Compound & Space group & Case & Functional & Remark & Total magnetic moment per atom [μ_B/atom] \\
\hline
AgCuCoSn & F-43m & at 10 GPa & SCAN & doubtful & 0.4 \\
CdHgPtGd & #216 & +2.4% [111] uniaxial strain, lateral dimensions fixed & PBE & - & 1.8 \\
SnVS$_{4}$ & #164 & +0.5% axial strain in the [1$\bar{1}$00] direction & PBE+D3(BJ) & - & 0.2 \\
MnFePd3Ni3 & P4mm & - & WC & - & 1.2 \\
VTa$_{3}$S$_{7}$Se & #156 & - & HSE06 & - & 0.1 \\
IrCu & P4/mmm & on the lattice of AlCu & r2SCAN+rVV10 & doubtful & 0.5 \\
TaVO$_{4}$ & #65 & at p = 20 GPa & PBEsol & - & 0.3 \\
CoY$_{5}$Sb$_{3}$ & #193 & - & PBE & - & 0.0 \\